Computed values

V_Si near the SiO2/Si0.75Ge0.25(001) interface (Si0.75Ge0.25 strain-relaxed), 1.2 Å into the Si0.75Ge0.25 from interface 1, at a site bonded to 1 Ge + 1 O + 2 Si by HSE06 (remark: one site in one model; its rebonding leaves an atom further out short of a bond; this method missed its lab check) -> 29Si isotropic hyperfine interaction at the main spin-bearing atom, charge state -1 -372.4 MHz
amorphous In-Ga oxide (In:Ga = 1:2), O atom (of a hydroxyl; neighbours Ga at 2.00 Å (which has 5 O), In at 2.19 Å (5 O), In at 2.40 Å (6 O); H at 0.986 Å; 0.99 Å from the defect) at interstitial H (charge +1; as a hydroxyl; nearest metals Ga at 2.5 Å, In at 2.6 Å, Ga at 2.6 Å, In at 2.7 Å and In at 2.9 Å), 1 eV broadening, energy scale calibrated to ZnO's measured peak by LAK with a full core hole on r2SCAN geometries (remark: such values missed their lab check; a learned potential made the glass) -> O K-edge absorption onset at a cross section of 0.25 Mb 533.75 eV, spectral centroid Ec of the oxygen K-edge absorption in the range 528 to 548 eV 539.47 eV, O K-edge NEXAFS peak position (1st of 2) 535.2 eV, O K-edge absorption peak energy (2nd of 2 peaks) 537.7 eV
tellurantimony (antimony(III) telluride), Pd-for-Sb substitution by DD-RSH-CAM (remark: a charge may not be stable; a lower state may be missing; a further charge may be stable; this method missed its lab check) -> minimum stable charge state -3 e
wurtzite gallium(III) nitride, P–Ca complex (P(N)–Ca(Ga)), net spin 1 μB at charge +2 and 0 μB at charge +1, in a metastable form at charge +2 by DD-r2SCAN + one-dimensional multiphonon theory with HSE06 coupling (remark: it has rearranged away from the named sites; one charge is never the lowest (negative U); such values missed their lab check badly, and real capture can be far faster) -> direct multiphonon-emission cross section for valence-band hole capture at room temperature, q = +1 8.3e-18 cm²
CH3NCH2 adsorbed on Al-terminated D023-ZrAl3(110) by detailed balance with unit sticking on RPBE//rev-vdW-DF2 (remark: the same calculation in rev-vdW-DF2 missed its lab check on binding energies) -> log10(k_des/s⁻¹) at 200 °C 11.6, log10(k_des/s⁻¹) at 300 °C 12.7, log10(k_des/s⁻¹) at 400 °C 13.4
Zn(C2H5)2* on hfac-precovered Ir(111) (1.9 hfac/nm²), 1.61 nm² cell, hfac: hexafluoroacetylacetonate by rev-vdW-DF2 (remark: this method missed its lab check on clean surfaces; an adsorbed state may be short-lived; it may split as it lands; the clean surface's cell may differ in width) -> change in adsorption energy relative to the clean surface (positive = weaker binding) 0.06 eV
dissociation of adsorbed MoF6 into adsorbed MoF5 and F on Al-precovered Mo(110) (14.3 Al atoms per nm²), 1.12 nm² cell by harmonic transition-state theory on RPBE//rev-vdW-DF2 (remark: an adsorbed state may be short-lived; the saddle is mainly another motion than the bond's breaking; may be too fast, as any rise to the separated fragments isn't counted) -> log10 of the forward rate constant in s⁻¹ at 200 °C 9.1, log10 of the forward rate constant in s⁻¹ at 300 °C 9.6, log10 of the forward rate constant in s⁻¹ at 400 °C 9.9
wet-etch scission of the Si-Si bond of the Si-rich SiN_x model cluster Si(NH2)3-SiH3 by OH⁻, 3 further explicit waters, etchant at 1 mol/L, associative path by ωB97M-V/SMD//B3LYP-D4 (remark: this method missed its lab check; the change with temperature is unreliable) -> maximum Gibbs energy rise from the reactants or any minimum to a later transition state at 80 °C 69.7 kJ mol⁻¹, base-10 logarithm of the per-bond Eyring rate in s⁻¹ at 80 °C and an etchant concentration of 1 mol L⁻¹ 2.6
hydroxylated m-HfO2(-111) (terminal OH: 2.3 nm⁻², bridging OH: 2.3 nm⁻²) with 3.1 nm⁻² Br replacing OH, recoil ejection of HfBr from the surface, kick along the outward normal to the group HfBr as a whole with ligands that it shared with its neighbours, which has 5 Hf-O, 1 Hf-Br and 1 Br-Hf bonds to the surface and whose Hf lies 2.05 Å below the highest atom, 1.31 nm² cell at 0 K by r2SCAN+rVV10 on r2SCAN geometries (remark: not checked against measurements) -> frozen-fragment dissociation energy for loss of neutral HfBr 21.57 eV
monoclinic ZrO2 (P21/c), Ba on Zr's site, net spin 0 μB at charge 0 and 1 μB at charge -1 by DD-r2SCAN (remark: one charge is never the lowest (negative U); the host also self-traps holes; such values missed their lab check) -> Franck-Condon photoionization energy for hole release from charge 0 5.88 eV
SiO2 (amorphous, 4.1 surface F per nm²), N atom (bonded to C and N) of intact adsorbed 1,2,4-triazole, coverage 0.69 per nm² by HSE06 ΔSCF on r2SCAN+rVV10 geometries (remark: its lab check passed, but had no case like this; one small patch, and a learned potential made the glass; the surface is metastable, as it has a lower form) -> N 1s BE (vs. E_vac of the adsorbate-free surface, one-point calibration to experiment) 406.81 eV
near-interface interstitial H atom in the pseudomorphic In0.5Ga0.5As-on-InP(001) stack, 3.1 Å into the In0.5Ga0.5As from interface 1, bonded to 1 As at charge +1, bonded to 1 Ga at charge -1 by TASK (remark: one site in one model; a metastable level in HSE06; its depth differs with its charge; the same calculation in HSE06 missed its lab check) -> Et − Ev (0/-1), In0.5Ga0.5As 0.32 eV
alpha-quartz GeO2 (P3121), P on Ge's site, charge +1, C2 symmetry, local vibrational mode: the highest of 9 by r²SCAN (remark: its lab check passed, but had no case like this) -> harm. freq. 1088 1/cm
alpha-aluminum oxide (R-3c), vacancy–Zn complex (V(Al)–Zn(Al)), charge -2, spin 1, about C1 symmetry by HSE06 -> total net spin on aluminum atoms -0.02 electrons, total net spin on oxygen atoms 2.00 electrons, total net spin on zinc atoms 0.02 electrons
ligand-exchange pathway from MoHCl4 + SiH4 to MoH2Cl3 + SiH3Cl in the gas phase by ωB97X-D3(BJ) -> ΔrS(298 K, 1 bar) 28.0 J/(mol K), reaction zero-point energy change ΔE_ZPE -2.1 kJ mol⁻¹
indium zinc oxide (amorphous, 2 In per 1 Zn), Zn atom (bonded to 4 O; to 5 O without the defect; 2.46 Å from the defect) at interstitial H (charge -1; as H on metal; nearest metals In at 1.8 Å, Zn at 2.2 Å, Zn at 2.5 Å, In at 2.7 Å and In at 3.0 Å) by r²SCAN (remark: such values missed their lab check; a learned potential made the glass; usually not the lowest form at this charge; includes a lasting rearrangement of the glass) -> nuclear quadrupole coupling constant C_Q of ⁶⁷Zn 23.6 MHz, EFG asymmetry parameter η 0.70
F-covered Si(100)-p(2×1) with all dimers doubly occupied (one F per dimer Si), N atom (bonded to 2 C and Sn, and to Si of the surface) of intact adsorbed Sn(NMe2)4, coverage 0.85 per nm² by r2SCAN on r2SCAN+rVV10 geometries (remark: at best metastable, as a reacted form is lower) -> ground-state Bader charge of N -1.40 e, q_Bader(N) with the core hole (hole charge included) -1.27 e, adsorbate's uptake of Bader electrons in response to core ionisation (overstates the charge transfer) 0.20
monoclinic gallium(III) oxide, vanadium-for-Ga substitution, charge +1, spin 1/2, on the Ga site with 6 O at a mean 2.00 Å, about Cs symmetry, nucleus: Ga with 6 O at 1.93 to 2.08 Å, 3.07 Å from the atom with the most spin, mean of 2 alike by HSE06 (remark: the isotropic part lacks core polarization) -> isotropic hyperfine parameter a(⁶⁹Ga) 77.4 MHz, axial hyperfine coupling constant b of ⁶⁹Ga (with A∥ = a + 2b) 2.20 MHz
Mo2C (Pbcn), dissolved Pd, rich limits set by the pure elements or spontaneous vacancies, ignoring other compounds by optB86b-vdW on r2SCAN geometries (remark: not checked against measurements) -> activation energy for interstitial diffusion at equilibrium under Mo-rich conditions, referenced to the most stable site 4.48 eV, activation energy for interstitial diffusion at equilibrium under C-rich conditions, referenced to the most stable site 4.76 eV
a-As2Se3, reaction As-Se + NH3 → As-NH2 + H-Se of one molecule with one As-Se bond, lowest found in a search over such bonds by r2SCAN+rVV10 (remark: this method missed its lab check on reaction energies; a learned potential made the glass) -> ΔE_rxn (vs. free molecule + empty glass, negative = favourable) 0.40 eV
diamond(100)(2×1) with each dimer atom capped by one F, etch step (*C)2(*CF)CF + H(g) → (*C)(*CF)CHF + *C• (H• breaking the C-C back bond), 1.01 nm² cell by r2SCAN+rVV10 -> zero-point correction to the adsorption energy before reaction 0.02 eV, ZPE correction to the reaction energy (separated reactants → product) 0.32 eV
monolayer α-In2Se3-type Al2Se2Te whose planes run Se, Al, Te, Al, Se from the bottom, in a form with sixfold metals and the middle anion off-centre, on the polar form's lattice by PBEsol (remark: not checked against measurements; the gap closes away from the polar form, so it's sensitive to the k-mesh) -> energy relative to the polar form -98.43 meV per 5-atom cell
ZrCp(NMe2)3 adsorbed on bare TiN(111), ending in Ti, coverage 0.68 per nm², intact by r2SCAN+rVV10 (remark: the slab's magnetism is unchecked; the slab's magnetism is probably much exaggerated; at best metastable, as a reacted form is lower in r2SCAN+rVV10) -> E_def(surface) 0.16 eV, distortion energy of the adsorbate, E_dist,ads 2.28 eV, adsorbate-surface interaction energy E_int at the adsorbed geometry -5.88 eV, ΔEc,nl on adsorption (nonlocal dispersion term) -1.26 eV
gaseous WF5(NiPr2), name: (diisopropylamido)pentafluorotungsten by ωB97M-V//ωB97X-D3(BJ) (remark: not checked against measurements) -> VIE 9.76 eV, vertical electron affinity EA_v 2.28 eV, AEA 2.70 eV, anion VDE 3.15 eV